formula  space group  method  result
BaAc2Al2TiO9  P3m1  DD-r2SCANH with spin-orbit coupling  excess of the least direct gap over the band gap by DD-r2SCANH 0.00 eV
WMoO6  P2_1/c, no. 14  r2SCAN+rVV10  volume 12.8 Å³/atom
ScCrO3  R-3, no. 148  HSE  calculated least direct gap 4.79 eV; density 4.53 g/cm³; energy above competing phases 52 meV/atom
GeSiSe4  P-42m, no. 111  r2SCAN+rVV10  bulk modulus 30 GPa